Calculated properties

| formula | symmetry | system | theory | Zn-N bond length (3 nearest N atoms) [angstrom] | Zn-Si bond length (3 nearest Si atoms) [angstrom] |
|---|---|---|---|---|---|
| β-Si3N4 | P63/m | interstitial Zn, neutral | DFT (PBEsol) | 2.57 | 2.71 |